Calculated properties

[transition-state theory on r²SCAN+rVV10] amorphous Al2O3 with 7.2 OH per nm², reaction O-H* + Zr(NMe2)4 → O-Zr(NMe2)3* + HNMe2 (Zr(NMe2)4 = tetrakis(dimethylamido)zirconium), 1.11 nm² cell, gas at 10 Pa (remark: this method missed its lab check on sticking probabilities; crowded by its periodic images; includes a surface proton's move; one patch of a glass that a learned potential made; the slab has a lower form): log10 of the net rate per site in s⁻¹, ignoring competing reactions (150 °C) = 4.2, log10 of the net rate per site in s⁻¹, ignoring competing reactions (250 °C) = 4.1, log10 of the net rate per site in s⁻¹, ignoring competing reactions (350 °C) = 4.1, log10 of the net rate per site in s⁻¹, ignoring competing reactions (450 °C) = 4.1
[transition-state theory on rev-vdW-DF2//r²SCAN+rVV10] clean W(110), reaction HfCp(NMe2)3 → C11H22HfN3* + H* (by C-H scission; HfCp(NMe2)3 = (cyclopentadienyl)tris(dimethylamido)hafnium) at a full inhibitor layer of 3-hexyne (bound by hexyne → C6H9* + ½ H2; 3.4 per nm²), less one molecule per cell,, 1.48 nm² periodic slab, gas held at 10 Pa (remark: not checked against measurements; assumes that the H is carried off; with estimated vibrations): log10 of the net rate per site in s⁻¹, ignoring competing reactions (150 °C) = -6.9, log10 of the net rate per site in s⁻¹, ignoring competing reactions (250 °C) = -6.9, log10 of the net rate per site in s⁻¹, ignoring competing reactions (350 °C) = -6.9
[transition-state theory on optB88-vdW//r²SCAN+rVV10] amorphous SiO2 with 4.1 OH per nm², reaction O-H* + RuCp2 → O-Ru(C5H5)* + CpH (RuCp2 = bis(cyclopentadienyl)ruthenium) at a full inhibitor layer of bis(dimethylamino)dimethylsilane (bound by SiMe2(NMe2)2 + H* → SiC4H12N* + C2H7N; 2.1 per nm²), 1.45 nm² cell, gas at 10 Pa (remark: not checked against measurements; an unconfirmed saddle; one patch of a glass that a learned potential made; the separated products may be too high; the slab has a lower form; with estimated vibrations): log10 of the net rate per site in s⁻¹, ignoring competing reactions (150 °C) = -18.6, log10 of the net rate per site in s⁻¹, ignoring competing reactions (250 °C) = -14.4, log10 of the net rate per site in s⁻¹, ignoring competing reactions (350 °C) = -11.9
[transition-state theory on rev-vdW-DF2//r²SCAN+rVV10] a-Si3N4 with 4.3 NH2/nm² and 4.3 NH/nm², reaction Ru(PhEt)(Et-chd) → Ru(PhEt)* + Et-chd (Ru(PhEt)(Et-chd) = (1-ethyl-1,4-cyclohexadiene)(ethylbenzene)ruthenium) at a full inhibitor layer of acetic acid (bound by AcOH + NH2* → C2H3O2* + NH3; 4.3 per nm²), less one molecule per cell,, 1.16 nm² periodic slab, gas held at 10 Pa (remark: not checked against measurements; crowded by its periodic images; from a constrained structure, not a true saddle; its edge-sharing tetrahedra may be unusually reactive; one patch of a glass that a learned potential made; the separated products may be too high; the slab has a lower form; with estimated vibrations): log10 of the net rate per site in s⁻¹, ignoring competing reactions (150 °C) = -19.1, log10 of the net rate per site in s⁻¹, ignoring competing reactions (250 °C) = -14.5, log10 of the net rate per site in s⁻¹, ignoring competing reactions (350 °C) = -11.3
[transition-state theory on r²SCAN+rVV10] disordered RuO2 on Ru(0001) with an OH density of 3.8 nm⁻² (ruthenium native-oxide model), reaction O-H* + RuO4 → O* and (RuO4·H)*, 1.57 nm² periodic slab, gas held at 10 Pa (remark: this method missed its lab check on sticking probabilities; a structure isn't fully relaxed; includes a rearrangement of the surface; its electronic state is in doubt; one patch of a glass that a learned potential made; other bonds change too; the product can fall back, so it assumes a further step that takes 1 s; with estimated vibrations): log10 of the net rate per site in s⁻¹, ignoring competing reactions (150 °C) = -10.7, log10 of the net rate per site in s⁻¹, ignoring competing reactions (250 °C) = -8.7, log10 of the net rate per site in s⁻¹, ignoring competing reactions (350 °C) = -7.5, log10 of the net rate per site in s⁻¹, ignoring competing reactions (450 °C) = -6.5
[transition-state theory on rev-vdW-DF2//r²SCAN+rVV10] clean Ru(0001), reaction [C6H17N2Si]* + Hf(OtBu)4 → OtBu* + [C6H17N2Si]Hf(OtBu)3* (Hf(OtBu)4 = tetrakis(tert-butoxo)hafnium) at a full inhibitor layer of bis(dimethylamino)dimethylsilane (bound by SiMe2(NMe2)2 → SiC6H17N2* + ½ H2; 1.9 per nm²), less one molecule per cell,, 1.57 nm² periodic slab, gas held at 10 Pa (remark: not checked against measurements; from a constrained structure, not a true saddle; the final products' energy is unknown; with estimated vibrations): log10 of the net rate per site in s⁻¹, ignoring competing reactions (150 °C) = -27.4, log10 of the net rate per site in s⁻¹, ignoring competing reactions (250 °C) = -23.2, log10 of the net rate per site in s⁻¹, ignoring competing reactions (350 °C) = -20.3
[transition-state theory on rev-vdW-DF2//r²SCAN+rVV10] amorphous HfO2 with 6.7 OH per nm², reaction MoCl5 → MoCl4* + Cl* at a full inhibitor layer of ethanol (bound by EtOH + OH* → C2H5O* + H2O; 5.9 per nm²), less one molecule per cell,, 1.19 nm² cell, gas at 10 Pa (remark: not checked against measurements; in the adsorbed product the ligand only bridges to the surface; its electronic state is in doubt; one patch of a glass that a learned potential made; other bonds change too; the product can fall back, so it assumes a further step that takes 1 s; with estimated vibrations): log10 of the net rate per site in s⁻¹, ignoring competing reactions (250 °C) = -14.6, log10 of the net rate per site in s⁻¹, ignoring competing reactions (400 °C) = -12.1, log10 of the net rate per site in s⁻¹, ignoring competing reactions (550 °C) = -12.2
[transition-state theory on optB88-vdW//r²SCAN+rVV10] clean Co(0001), reaction Hf(NMe2)4 → C8H23HfN4* + H* (by C-H scission; Hf(NMe2)4 = tetrakis(dimethylamido)hafnium) at a full inhibitor layer of (dimethylamino)trimethylsilane (bound by SiMe3(NMe2) → SiC5H14N* + ½ H2; 2.0 per nm²), less one molecule per cell,, 1.47 nm² periodic slab, gas held at 10 Pa (remark: not checked against measurements; an unconfirmed saddle; assumes that the H is carried off; with estimated vibrations): log10 of the net rate per site in s⁻¹, ignoring competing reactions (150 °C) = 1.8, log10 of the net rate per site in s⁻¹, ignoring competing reactions (250 °C) = 0.6, log10 of the net rate per site in s⁻¹, ignoring competing reactions (350 °C) = -0.3
[transition-state theory on optB88-vdW//r²SCAN+rVV10] AlN(0001) slab in which three of every four top aluminum atoms carry NH2 and the fourth carries NH3, reaction N-H* + MoOCl4 → N-MoCl4(OH)*, 1.00 nm² periodic slab, gas held at 10 Pa (remark: r2SCAN+rVV10 missed its lab check on sticking probabilities; an electron probably moves on adsorption; other bonds change too; the adsorbed molecule is an ion; the polar slab has an unscreened field; the product can fall back, so it assumes a further step that takes 1 s; with estimated vibrations): log10 of the net rate per site in s⁻¹, ignoring competing reactions (150 °C) = -5.5, log10 of the net rate per site in s⁻¹, ignoring competing reactions (250 °C) = -7.1, log10 of the net rate per site in s⁻¹, ignoring competing reactions (350 °C) = -8.3, log10 of the net rate per site in s⁻¹, ignoring competing reactions (450 °C) = -9.1
[transition-state theory on r²SCAN+rVV10] clean Cu(111), reaction [C4H9S]* + HfCp2Cl2 → Cl* + [C4H9S]Hf(C5H5)2Cl (HfCp2Cl2 = dichlorobis(cyclopentadienyl)hafnium) at a full inhibitor layer of butanethiol (bound by BuSH → C4H9S* + ½ H2; 6.1 per nm²), 1.48 nm² periodic slab, gas held at 10 Pa (remark: not checked against measurements; a structure isn't fully relaxed; an inhibitor lifts off the surface, over an unknown barrier; from a constrained structure, not a true saddle; its electronic state is in doubt; the final products' energy is unknown; with estimated vibrations): log10 of the net rate per site in s⁻¹, ignoring competing reactions (150 °C) = -34.1, log10 of the net rate per site in s⁻¹, ignoring competing reactions (250 °C) = -27.9, log10 of the net rate per site in s⁻¹, ignoring competing reactions (350 °C) = -23.6